According to DFT (PBEsol), BaLi$_{2}$O$_{2}$ [P$\bar{3}$m1] has a cell volume per atom of 13.6 Å³ per atom. According to HSE06 hybrid DFT, β-cristobalite silicon(IV) oxide [I$\bar{4}$2d] ((001) in-plane biaxial strain of +1.6%) has a lattice strain perpendicular to the (001) planes of -0.658 %. According to BLYP, Mg3BN3 [P63/mmc] has a calculated bandgap energy of 1.54 eV. At the HSE06 hybrid DFT level, Ga$_{2}$Ge$_{3}$InLa$_{3}$Y$_{3}$ [C2] ((001) in-plane biaxial strain of -1.5%) shows a calculated bandgap energy of 0.00 eV. At the DFT-LDA level, MgCd2ZnSe4 [Pm] (at 0.5 GPa) shows a cell volume per atom of 25.4 Å³ per atom. According to DFT (PBEsol), AgGa$_{2}$Si$_{5}$ [C2/m] has a wavenumber of the lowest-lying optical phonon at the Brillouin zone centre (negative if imaginary) of -122.7 cm^-1. According to HSE06 hybrid DFT, AlGaN$_{2}$V$_{4}$ [P$\bar{6}$m2] has a heat of formation of -0.84 eV/atom. According to HISS, InLaSe$_{2}$ [R3m] has a calculated bandgap energy of 1.87 eV.